First-principles data

## SbTe (space group P3̄m1), palladium dopant on an antimony site (site 2 of 3), 1 out of 24
DFT-r2SCAN results
remark: doubtful: the moment doesn't fit the electron count, so bands are partly filled on this k-mesh
calculated HOMO-LUMO energy gap ΔE_HL: 0.000 eV

## BiSb₃Se₄Te₂ (space group Cm), 2D form, 3L
HSE03 results
remark: doubtful: the result may owe much to the strain of another method's geometry
calculated energy band gap: 0.93 eV

## ordered Ga₀.₅Al₀.₅BP₂(010) surface (space group Cm), slab thickness = 7.0 Å
PET-OMat-S (machine-learned potential) results
surface formation energy: 0.87 J m-2

## Au4Si (space group C2221), (001) surface, 7.8 Å film
r2SCAN+SOC results
remark: doubtful: it includes the strain energy of another functional's geometry
surface formation energy: 0.95 J m-2